HSE06 gives wurtzite GaN with Ca on 25% of the cation sites and Sn on 25% of the cation sites (stress-free, one quasi-random Ga24Ca12Sn12N48 cell, single domain) (remark: not checked against measurements) a piezoelectric coefficient e$_{33}$ of 1.19 C m⁻², a piezoelectric coefficient e$_{31}$ of -0.47 C m⁻², a piezoelectric coefficient e$_{15}$ of -0.30 C m⁻² and a clamped-film piezoelectric coefficient e$_{31}$,f of -0.98 C m⁻². TASK on r²SCAN geometries predicts that R3m InGaZnO$_{4}$ with 11.1% of the Zn atoms replaced by W (1.4×10²¹ cm⁻³) (Ga and Zn ordered into separate layers, periodic C$_{1h}$ impurity centers in the neutral charge state, lattice vectors from r2SCAN before doping, SOC off) (remark: not checked against measurements) has a W character of the CBM of 0.9 % and a CBM spin splitting (minority − majority) of 0.069 eV. PBEsol + non-self-consistent spin-orbit coupling on rescaled r²SCAN geometries predicts that a freestanding 3.01 nm (111) film of ruthenium aluminide (space group Pm-3m) (35 atomic layers, Al-terminated on both sides, T = 300 K, transport along [1-21]) (remark: not checked against measurements) has a ballistic conductance per unit width for a Fermi level shift of -0.2 eV of 38.1 G₀/nm, a ballistic conductance per unit width for a Fermi level shift of -0.1 eV of 34.2 G₀/nm, a ballistic conductance per unit width for a Fermi level shift of +0.1 eV of 31.3 G₀/nm and a ballistic conductance per unit width for a Fermi level shift of +0.2 eV of 27.6 G₀/nm. LAK on r²SCAN geometries gives a Ga atom (neighbours O at 1.87, 1.90, 1.93, 1.98 and 2.02 Å; nearest metal Ga at 2.86 Å; 4.14 Å from the defect) at an O vacancy (charge +1; the missing O was bonded to 2 Ga; nearest metals Ga at 1.7 Å, Ga at 1.9 Å, Ga at 2.6 Å, In at 3.3 Å and In at 3.6 Å) in amorphous ternary oxide containing indium and gallium in a mole ratio of 1 to 2 (remark: not checked against measurements; a learned potential made the glass; the isotropic part lacks core polarization; this form is never the stable one in HSE06) a ⁶⁹Ga isotropic hyperfine coupling constant of 35.9 MHz, a smallest-magnitude ⁶⁹Ga A-tensor principal value of 33.1 MHz, an intermediate-magnitude principal component of the gallium-69 hyperfine interaction of 33.4 MHz and a principal ⁶⁹Ga HFCC (largest in magnitude) of 41.1 MHz. r²SCAN predicts that a zinc atom occupying a silicon lattice site (Zn$_\text{Si}$) in β-silicon nitride has a Bader charge of the Zn atom in charge state 0 of 1.23 e, a Bader charge of the Zn atom in charge state -1 of 1.21 e and a Bader charge of the Zn atom in charge state -2 of 1.19 e. PBEsol on HSE06 geometries predicts that a germanium atom occupying a titanium lattice site (Ge$_\text{Ti}$) in anatase titanium dioxide (space group I4$_{1}$/amd) (charge +1, spin 1/2, about Cs symmetry, nucleus: Ti with 6 O at 1.83 to 2.09 Å, 2.09 Å from the atom with the most spin) has a ⁴⁷Ti Fermi contact term a$_{iso}$ of 2.18 MHz, an anisotropic HFCC b(⁴⁷Ti) in A∥ = A$_{iso}$ + 2b of -0.12 MHz, a C$_{Q}$(⁴⁷Ti) of 19.7 MHz and a Voronoi spin population of the atom of -0.019 electrons. DD-PBE0 on HSE06 geometries gives interstitial F next to interstitial H in wurtzite GaN (space group P63mc) (charge +1, spin 1/2, about C1 symmetry, nucleus: Ga with 4 N at 1.92 to 1.95 Å, 4.38 Å from the atom with the most spin) (remark: a lower, rearranged state exists; the isotropic part lacks core polarization) an A$_{iso}$(⁶⁹Ga) of 7.31 MHz and a b(⁶⁹Ga) (axial hf term, A∥ = a + 2b) of 2.40 MHz. scalar-relativistic PBE0 gives an isolated pair of neutral Ca and Co atoms (lowest electronic state found, relative to the separate atoms) (remark: not checked against measurements) an interaction energy ΔE$_{int}$ at 0.5 Å of 1018.6 eV, an interaction energy ΔE$_{int}$ at 0.6 Å of 534.6 eV, an interaction energy ΔE$_{int}$ at 0.7 Å of 287.6 eV, an interaction energy ΔE$_{int}$ at 0.8 Å of 162.9 eV, an interaction energy ΔE$_{int}$ at 0.9 Å of 96.44 eV and an interaction energy ΔE$_{int}$ at 1 Å of 58.46 eV. RPBE//r²SCAN+rVV10 gives the etch step (*Si)2(*SiCl)SiCl + Cl(g) → (*Si)(*SiCl)SiCl2 + *Si• (Cl• breaking the Si-Si back bond) on Si(100)-(2×1):Cl with one Cl on each dimer atom (cell area 1.18 nm²) (remark: not checked against measurements; without the halogen atom's spin-orbit coupling) a reactant adsorption energy before reaction (negative means binding) of -0.12 eV. LAK on r²SCAN geometries predicts that an O atom (bonded to 1 In and 2 Ga; 2.91 Å from the defect) at an O vacancy holding one H (charge -1; as H on metal; the missing O was bonded to 1 Ga and 3 Zn; nearest metals Ga at 1.6 Å, Zn at 1.6 Å, Ga at 2.0 Å, Ga at 3.2 Å and Ga at 3.3 Å) in amorphous phase of In-Ga-Zn-O with 1:3:2 cation stoichiometry (remark: such values missed their lab check; a learned potential made the glass; it may ionize in a larger cell; metals trap two of the electrons, and in HSE06 such forms are almost never as stable as charge +1; the sign means little, as η is near 1) has a ¹⁷O quadrupole coupling constant (C_Q) of 4.22 MHz. PBEsol gives a lone Ir ad-atom directly on InP(110), with no layer in between (remark: the same calculation in r2SCAN+rVV10 missed its lab check on metal adatoms; the adatom is metastable, as it's lower once it enters or rearranges the surface; it lies within the top layers, so is no ordinary adatom) an adsorption energy referenced to the isolated gas-phase atom (negative if bound) of -6.233 eV. TASK on r²SCAN+rVV10 geometries predicts that 2H-MoS$_{2}$ (P63/mmc) substitutionally doped with phosphorus to 3.7×10²⁰ cm⁻³ (1% of the sulfur sites) (bulk layered host at its undoped r2SCAN+rVV10 lattice constants, regularly spaced neutral dopants, without spin-orbit effects) (remark: the same calculation in HSE06 missed its lab check) has a hole optical mass of 0.788 m₀ and an unscreened free-carrier plasma energy of 0.803 eV. ωB97M-V/SMD//B3LYP-D4 with no outer waters gives [Sn(HO$_{2}$)$_{2}$(OH)$_{4}$]2- in aqueous media (octahedral, singlet, ligand bound by 2 O, protonated at O ×2; ligand, in any protonation state: peroxide) an ε$_{HOMO}$ of -8.896 eV, an E$_{LUMO}$ (possibly a diffuse state) of 0.652 eV, a solvation energy ΔE$_{solv}$ in implicit solvent of -871.0 kJ mol⁻¹ and a dipole moment about the center of mass of 6.66 D. HSE06 on r²SCAN+rVV10 geometries gives Sc in place of Al paired with O in place of N at the 180° domain wall on (21-30) in wurtzite AlN (an IDB* with a kink every 2½ cells, whose step moves those kinks, charge +1, defect at (0.333, 0.667, 0) and (-0.333, 0.333, 0) of the non-polar parent's cell, one defect per 82 Å² of wall) (remark: not checked against measurements; uncorrected for its images' field, which can attract the wall) an E$_{bind}$ (defect–wall, positive when attractive) of 0.187 eV and an abs(ΔE) between the two domains of 0.000 eV. RPBE//rev-vdW-DF2 predicts that *SiH$_{3}$Cl → *SiH$_{3}$ + *Cl on the Co/Si-terminated CoSi(100) facet (remark: not checked against measurements) has a ΔE of reaction with adsorbates at infinite separation of -0.04 eV. scalar-relativistic Hartree-Fock gives an isolated pair of neutral N and Sc atoms (lowest electronic state found, spin-unrestricted) (remark: unlike r2SCAN's) an excess of α over β electrons at an interatomic distance of 0.4 Å of 2, an excess of α over β electrons at an interatomic distance of 0.45 Å of 2, an excess of α over β electrons at an interatomic distance of 0.8 Å of 2, an excess of α over β electrons at an interatomic distance of 0.9 Å of 2, an excess of α over β electrons at an interatomic distance of 1 Å of 2 and an excess of α over β electrons at an interatomic distance of 1.4 Å of 2.